According to r2SCAN ΔSCF on r2SCAN+rVV10 geometries, a surface O atom (bonded to H and Si, and to Fe of the adsorbate; donating an H bond to O; 0.3 Å below the adsorbate-free surface's top heavy atom) beside the adsorbed product of the step Fe(CO)5 → Fe(CO)4* + CO on hydroxylated α-cristobalite SiO2(101) (single silanols, 4.9 OH/nm²) (adsorbed at an areal density of 0.61/nm²) (remark: its lab check passed, but had no case like this; the product may have lower forms) has an initial-state O 1s chemical shift referenced to the substrate signal of 1.03 eV.